Calculated properties

GaAlP2 [Pmc21], (010) surface, 20.0 Å film by r2SCAN meta-GGA => EA 3.69 eV
Ga3PAs2 [Pmn21], (100) surface, 5.9 Å film by DFT (PBEsol) => EA 4.94 eV